Calculated properties

Task: estimate the LDA result for NaCl-type lanthanum monotelluride.
Answer: density of states within about 0.2 eV of the Fermi energy 0.592 states/eV per atom and mean carrier speed at the Fermi energy 8.095 10⁵ m/s

Q: What does rev-vdW-DF2 give for orthorhombic TaW2 (No. 69)?
A: The density of states within about 0.2 eV of the Fermi energy is 0.440 states/eV per atom and the mean carrier speed at the Fermi energy is 8.045 10⁵ m/s.

Q: What does PBEsol give for the beta-nickel monoaluminide (110) surface (14.2 Å thick film)?
A: The density of states within about 0.2 eV of the Fermi energy is 0.482 states/eV per atom.

Q: What does r2SCAN give for the (110) surface of PtNiAl2 (Pmmm) (10.6 Å film) (remark: doubtful)?
A: The density of states within about 0.2 eV of the Fermi energy is 0.395 states/eV per atom.

Q: What does PBE give for orthorhombic Ru2Pt (No. 71)?
A: The density of states within about 0.2 eV of the Fermi energy is 0.846 states/eV per atom and the mean carrier speed at the Fermi energy is 4.677 10⁵ m/s.

Q: What does PBE give for a thin film exposing the (100) face of palladium monosilicide (PdSi) (roughly 11 Å in thickness, outermost Si sites occupied by Al)?
A: The density of states within about 0.2 eV of the Fermi energy is 0.468 states/eV per atom.

Task: estimate the vdW-DF result for rhombohedral Ti2CN (No. 166).
Answer: density of states within about 0.2 eV of the Fermi energy 0.343 states/eV per atom and mean carrier speed at the Fermi energy 5.827 10⁵ m/s

Q: What does LDA give for a (010) film of Ni4GeSi (about 10 Å thick (on the ordered crystal's own axes), with Pt for the outermost Ge)?
A: The density of states within about 0.2 eV of the Fermi energy is 0.725 states/eV per atom.

Q: What does r2SCAN give for the orthorhombic WIrO4 (100) surface (No. 65) (9.8 Å thick film)?
A: The density of states within about 0.2 eV of the Fermi energy is 0.587 states/eV per atom.

Q: What does r2SCAN+rVV10 give for the (001) surface of tetragonal tungsten digermanide (WGe2) (No. 139) (8.2 Å thick film)?
A: The density of states within about 0.2 eV of the Fermi energy is 0.564 states/eV per atom.

Q: What does PBE give for the orthorhombic HfTiSi4 (010) surface (No. 38) (5.4 Å thick film) (remark: doubtful)?
A: The density of states within about 0.2 eV of the Fermi energy is 0.831 states/eV per atom.

Task: estimate the LDA result for the (111) surface of nickel (Ni) (7.9 Å thick film).
Answer: density of states within about 0.2 eV of the Fermi energy 1.733 states/eV per atom, spin polarisation near the Fermi level -80.73 % and largest local spin magnetic moment μ_spin 0.682 Bohr magnetons

Q: What does optB88-vdW give for trigonal iridium ditelluride (IrTe2) (No. 164)?
A: The density of states within about 0.2 eV of the Fermi energy is 0.670 states/eV per atom and the mean carrier speed at the Fermi energy is 4.968 10⁵ m/s.

Q: What does PBE give for body-centered cubic thallium (remark: doubtful)?
A: The density of states within about 0.2 eV of the Fermi energy is 0.481 states/eV per atom.

Q: What does PBE give for the (110) surface of rock-salt LuS (Fm-3m) (9.4 Å film) (remark: doubtful)?
A: The density of states within about 0.2 eV of the Fermi energy is 0.644 states/eV per atom.

Task: estimate the PBE+D3(BJ) result for a sheet of IrAsI (P3m1) (3 layers).
Answer: density of states within about 0.2 eV of the Fermi energy 0.559 states/eV per atom